DFT results

formula, case, theory, remark, result
substitutional chlorine impurity (Cl_O) in amorphous In-Ga-Zn-O of composition In:Ga:Zn = 3:2:1, site-averaged value, HISS + transition-state theory with r2SCAN prefactors, a learned potential made the glass; not checked against measurements; a lower hop is often missed; one hop doesn't show how mobile it is, "decimal logarithm of the per-second rate for Cl hopping to another site over the lowest barrier, charge +1, at 100 °C -13.3; decimal logarithm of the per-second rate for Cl hopping to another site over the lowest barrier, charge +1, at 250 °C -5.7; decimal logarithm of the per-second rate for Cl hopping to another site over the lowest barrier, charge +1, at 400 °C -1.4"
one hydrogen atom at an oxygen vacancy site in amorphous InGaZnO4 with a low density of 5.53 g/cm³, site-averaged value, DD-PBE0 + transition-state theory with r2SCAN prefactors, a learned potential made the glass; not checked against measurements, "log10 of the hop rate (s⁻¹) for the lowest-barrier H jump between metal atoms, charge state +1, 100 °C -5.3; log10 of the hop rate (s⁻¹) for the lowest-barrier H jump between metal atoms, charge state +1, 250 °C 0.0; log10 of the hop rate (s⁻¹) for the lowest-barrier H jump between metal atoms, charge state +1, 400 °C 3.0"
O vacancy capturing one H in amorphous In-Hf-O (In:Hf = 5:1), site-averaged value, r2SCAN + transition-state theory, a learned potential made the glass; not checked against measurements; in r2SCAN it would probably ionise first at some sites, "log10 k_hop(100 °C) in s⁻¹, minimum-Ea transfer of H from a metal cation to a lattice oxygen giving OH, charge state +1 -2.4; log10 k_hop(250 °C) in s⁻¹, minimum-Ea transfer of H from a metal cation to a lattice oxygen giving OH, charge state +1 1.9; log10 k_hop(400 °C) in s⁻¹, minimum-Ea transfer of H from a metal cation to a lattice oxygen giving OH, charge state +1 4.4"
interstitially incorporated O2 molecule in amorphous indium-gallium oxide (In:Ga molar ratio of 1:2), mean over sites beside voids, HISS + transition-state theory with r2SCAN prefactors, a learned potential made the glass; not checked against measurements; it may sooner change its charge at most sites; a lower hop is often missed; one hop doesn't show how mobile it is, "log10 of the per-second rate of O2 relocation over the lowest barrier, 0 charge state, 100 °C -10.4; log10 of the per-second rate of O2 relocation over the lowest barrier, 0 charge state, 250 °C -3.9; log10 of the per-second rate of O2 relocation over the lowest barrier, 0 charge state, 400 °C -0.3"
V_O in a-In-Sn-O (In:Sn = 1:1), site-averaged value, HSE06 + transition-state theory with r2SCAN prefactors, a learned potential made the glass; not checked against measurements, "base-10 logarithm of the transition-state-theory rate (per second) for the lowest-barrier vacancy hop, q = +2, 100 °C 4.4; base-10 logarithm of the transition-state-theory rate (per second) for the lowest-barrier vacancy hop, q = +2, 250 °C 6.9; base-10 logarithm of the transition-state-theory rate (per second) for the lowest-barrier vacancy hop, q = +2, 400 °C 8.2"
an O vacancy holding one H in amorphous In-Si oxide (In:Si = 5:1), mean over sites, HISS + transition-state theory with r2SCAN prefactors, a learned potential made the glass; not checked against measurements; in r2SCAN it would probably ionise first at some sites, "log10 k_hop(100 °C) in s⁻¹, minimum-Ea transfer of H from a metal cation to a lattice oxygen giving OH, charge state +1 -4.8; log10 k_hop(250 °C) in s⁻¹, minimum-Ea transfer of H from a metal cation to a lattice oxygen giving OH, charge state +1 0.3; log10 k_hop(400 °C) in s⁻¹, minimum-Ea transfer of H from a metal cation to a lattice oxygen giving OH, charge state +1 3.2"
O vacancy capturing one H in amorphous In-Zn-O (In:Zn = 1:5), site-averaged value, DD-PBE0 + transition-state theory with r2SCAN prefactors, a learned potential made the glass; not checked against measurements; in r2SCAN it would probably ionise first at some sites, "log10 k_hop(100 °C) in s⁻¹, minimum-Ea transfer of H from a metal cation to a lattice oxygen giving OH, charge state +1 -3.1; log10 k_hop(250 °C) in s⁻¹, minimum-Ea transfer of H from a metal cation to a lattice oxygen giving OH, charge state +1 1.5"
two H trapped at one O vacancy in amorphous Ga–Zn–O with an Ga:Zn cation ratio of 2:1, site-averaged value, DD-PBE0 + transition-state theory with r2SCAN prefactors, a learned potential made the glass; not checked against measurements, "log10 of the hop rate (s⁻¹) for the lowest-barrier H jump between metal atoms, charge state 0, 100 °C 1.5"
V_O in a-Ga-Zn-O (Ga:Zn = 1:1), site-averaged value, HSE06 + transition-state theory with r2SCAN prefactors, "a learned potential made the glass; not checked against measurements; leaves out hops that are too fast for the theory, which lowers the mean", "base-10 logarithm of the transition-state-theory rate (per second) for the lowest-barrier vacancy hop, q = +2, 250 °C 5.1; base-10 logarithm of the transition-state-theory rate (per second) for the lowest-barrier vacancy hop, q = +2, 400 °C 6.8"
V_O in a-In-Nb-O (In:Nb = 5:1), site-averaged value, r2SCAN + transition-state theory, "a learned potential made the glass; not checked against measurements; leaves out hops that are too fast for the theory, which lowers the mean", "base-10 logarithm of the transition-state-theory rate (per second) for the lowest-barrier vacancy hop, q = +2, 100 °C 5.2; base-10 logarithm of the transition-state-theory rate (per second) for the lowest-barrier vacancy hop, q = +2, 250 °C 7.2; base-10 logarithm of the transition-state-theory rate (per second) for the lowest-barrier vacancy hop, q = +2, 400 °C 8.5"
interstitially incorporated N2 molecule in amorphous indium-zinc oxide (In:Zn molar ratio of 1:3), mean over sites beside voids, r2SCAN + transition-state theory, a learned potential made the glass; not checked against measurements; a lower hop is often missed; one hop doesn't show how mobile it is, "log10 of the per-second rate of N2 relocation over the lowest barrier, 0 charge state, 100 °C -6.2; log10 of the per-second rate of N2 relocation over the lowest barrier, 0 charge state, 250 °C -0.7; log10 of the per-second rate of N2 relocation over the lowest barrier, 0 charge state, 400 °C 2.4"
oxygen vacancy in amorphous In–Ga–Zn–O (In:Ga:Zn = 2:1:1), site-averaged value, HISS + transition-state theory with r2SCAN prefactors, "a learned potential made the glass; not checked against measurements; leaves out hops that are too fast for the theory, which lowers the mean", "base-10 logarithm of the transition-state-theory rate (per second) for the lowest-barrier vacancy hop, q = +2, 250 °C 6.2; base-10 logarithm of the transition-state-theory rate (per second) for the lowest-barrier vacancy hop, q = +2, 400 °C 7.7"